Simulation summary

CCSD(T)//ωB97X-D3(BJ) gives the gas-phase dissociative ionization e⁻ + HNSi → SiN + H⁺ + 2 e⁻ (parent molecule: iminosilylene) (remark: not checked against measurements) a thermochemical onset at 0 K of 19.11 eV. r2SCAN-D4//ωB97X-D3(BJ) predicts that the gas-phase dissociative ionization e⁻ + CHF=CH → C2H2 + F⁺ + 2 e⁻ (parent molecule: 2-fluorovinyl radical) (remark: not checked against measurements) has a thermochemical onset at 0 K of 19.83 eV. PBE0-D3(BJ)//ωB97X-D3(BJ) gives the gas-phase electron-impact dissociative ionization e + FeCl2(CO) → FeCl2⁺ + CO + 2e (remark: not checked against measurements) a thermochemical onset at 0 K of 10.63 eV. ωB97M-V//ωB97X-D3(BJ) gives the gas-phase ion-pair dissociation e⁻ + Y(SiH3)Cl2 → Y(SiH3)Cl⁺ + Cl⁻ + e⁻ (remark: not checked against measurements) a thermochemical onset at 0 K of 8.16 eV. r2SCAN-D4//ωB97X-D3(BJ) gives the gas-phase ion-pair formation e⁻ + SiH3(NSi2H6) → SiH2(NSi2H6)⁺ + H⁻ + e⁻ (remark: not checked against measurements) a thermochemical onset at 0 K of 9.78 eV. PBE0-D3(BJ)//ωB97X-D3(BJ) predicts that the dissociation of an isolated AsH2I molecule into AsHI and H⁻ upon capture of a free electron (remark: not checked against measurements) has a thermochemical onset at 0 K of 2.24 eV. B2GP-PLYP-D3(BJ)//ωB97X-D3(BJ) gives the gas-phase dissociative ionization e⁻ + SnH3(SiMe3) → SnH3 + SiMe3⁺ + 2 e⁻ (remark: not checked against measurements) a thermochemical onset at 0 K of 9.16 eV. r2SCAN-D4//ωB97X-D3(BJ) gives the gas-phase dissociative ionization e⁻ + HfCl(OMe)2 → HfCl(OMe)⁺ + OCH3 + 2 e⁻ (remark: not checked against measurements) a thermochemical onset at 0 K of 11.76 eV. r2SCAN-D4//ωB97X-D3(BJ) gives the dissociation of an isolated Zn(GeH3)Cl molecule into Zn(GeH3) and Cl⁻ upon capture of a free electron (remark: not checked against measurements) a thermochemical onset at 0 K of 0.96 eV. CCSD(T)//ωB97X-D3(BJ) predicts that e + RuO2H → O + Ru(O)H+ + 2e (dissociative ionization, gas phase) (remark: not checked against measurements; some of this molecule's thresholds have a large triples correction; a ground state's spin is unsure) has a thermochemical onset at 0 K of 14.44 eV. CCSD(T)//ωB97X-D3(BJ) gives the Cl-loss channel forming CuH⁻ in DEA to gaseous CuHCl (remark: not checked against measurements) a thermochemical onset at 0 K of 1.98 eV. CCSD(T)//ωB97X-D3(BJ) gives the electron-capture-induced dissociation of vapor-phase Sb(SH) into SH and Sb⁻ (remark: not checked against measurements) a thermochemical onset at 0 K of 1.25 eV. B2GP-PLYP-D3(BJ)//ωB97X-D3(BJ) predicts that the dissociation of an isolated FeBr2(CO)4 molecule into FeBr(CO)4 and Br⁻ upon capture of a free electron (remark: not checked against measurements) has a thermochemical onset at 0 K of -1.91 eV. PBE0-D3(BJ)//ωB97X-D3(BJ) gives NO⁻ formation from gaseous Mo(CO)2(NO) by electron-induced ion-pair dissociation, leaving Mo(CO)2⁺ (remark: not checked against measurements) a thermochemical onset at 0 K of 9.70 eV. CCSD(T)//ωB97X-D3(BJ) gives the gas-phase dissociative electron attachment e⁻ + GaH2(NHMe) → GaH2 + NHMe⁻ (remark: not checked against measurements) a thermochemical onset at 0 K of 3.34 eV. PBE0-D3(BJ)//ωB97X-D3(BJ) gives the gas-phase dissociative electron attachment e⁻ + SiF(NH2) → SiF⁻ + NH2 (remark: not checked against measurements) a thermochemical onset at 0 K of 3.56 eV. r2SCAN-D4//ωB97X-D3(BJ) predicts that the gas-phase dissociative ionization e⁻ + HfMe(NMe2) → HfMe + NMe2⁺ + 2 e⁻ (remark: not checked against measurements; the spin-orbit correction may lower a closed shell slightly too much; a ground state's spin is unsure; the ion is taken intact, though it has a lower isomer) has a thermochemical onset at 0 K of 12.51 eV. PBE0-D3(BJ)//ωB97X-D3(BJ) gives the gas-phase dissociative ionization e⁻ + MeN=CH2 → CH2NCH2⁺ + H + 2 e⁻ (parent molecule: N-methylmethanimine) a thermochemical onset at 0 K of 10.44 eV. B2GP-PLYP-D3(BJ)//ωB97X-D3(BJ) predicts that the I-loss channel forming RuI(CO)2⁻ in DEA to gaseous RuI2(CO)2 (remark: not checked against measurements) has a thermochemical onset at 0 K of -0.91 eV. r2SCAN-D4//ωB97X-D3(BJ) gives the gas-phase ion-pair formation e⁻ + Re(NMe2) → Re⁺ + NMe2⁻ + e⁻ (remark: not checked against measurements) a thermochemical onset at 0 K of 9.35 eV. ωB97M-V//ωB97X-D3(BJ) gives the gas-phase dissociative electron attachment e⁻ + TiCl3(OSiMe3) → TiCl2(OSiMe3)⁻ + Cl (remark: not checked against measurements) a thermochemical onset at 0 K of 2.26 eV. B2GP-PLYP-D3(BJ)//ωB97X-D3(BJ) predicts that the gas-phase dissociative ionization e⁻ + Ga(acac)3 → Ga(acac)2 + acac⁺ (rearranged) + 2 e⁻ (acac: acetylacetonato) (remark: not checked against measurements) has a thermochemical onset at 0 K of 12.76 eV. PBE0-D3(BJ)//ωB97X-D3(BJ) gives the dissociation of an isolated SiH3Cl molecule into SiH3 and Cl⁻ upon capture of a free electron (remark: not checked against measurements) a thermochemical onset at 0 K of 1.02 eV. r2SCAN-D4//ωB97X-D3(BJ) predicts that the gas-phase ion-pair formation e⁻ + AlS → Al⁺ + S⁻ + e⁻ (remark: not checked against measurements) has a thermochemical onset at 0 K of 8.43 eV.